DFT results

Within HSE06 ΔSCF on r2SCAN+rVV10 geometries, a C atom (bonded to 3 H and Hf) of intact adsorbed Hf(MeCp)2Me(OMe) on a-SiO2 (4.1 F/nm²) (adsorbed at an areal density of 0.69/nm²) (remark: its lab check passed, but had no case like this; one small patch, and a learned potential made the glass; the surface is metastable, as it has a lower form; partly dissociated, with a bond stretched by over 18%) is found to have a C 1s binding energy (referenced to the vacuum level of the adsorbate-free surface, calibrated to one measured line) of 288.57 eV. Within r2SCAN ΔSCF on r2SCAN+rVV10 geometries, a C atom (bonded to 3 H and C) of intact adsorbed HNEtMe on monoclinic HfO2(-111) hydroxylated to 2.3 bridged and 2.3 terminal OH groups/nm² (adsorbed at an areal density of 0.76/nm²) (remark: its lab check passed, but had no case like this) is found to have a C 1s binding energy (referenced to the vacuum level of the adsorbate-free surface, calibrated to one measured line) of 289.96 eV. Within HSE06 ΔSCF on r2SCAN+rVV10 geometries, a C atom (in C11H19O2; bonded to H and 2 C) of reacted 2,2,6,6-tetramethyl-3,5-heptanedione (enol) (split into C11H19O2 (on Zr) and H (on O)) on hydroxylated monoclinic ZrO2(-111) surface (4.5 bridging OH/nm²) (adsorbed at an areal density of 0.56/nm²) (remark: its lab check passed, but had no case like this; other products may be lower) is found to have a C 1s binding energy (referenced to the vacuum level of the adsorbate-free surface, calibrated to one measured line) of 288.94 eV. Within r2SCAN ΔSCF on r2SCAN+rVV10 geometries, a C atom (in C4FeO4; bonded to O and Fe; C-O 1.15 Å, C-Fe 1.79 Å; one of 2 alike) of the adsorbed product of the step Fe(CO)5 → Fe(CO)4* + CO on hydroxylated α-Al2O3(0001), with 15.3 bridging OH per nm² (coverage 0.73 per nm²) (remark: its lab check passed, but had no case like this; the product may have lower forms; less sure, as electrons probably drifted into a level that the hole pulls down) is found to have a C 1s binding energy (referenced to the vacuum level of the adsorbate-free surface, calibrated to one measured line) of 291.79 eV.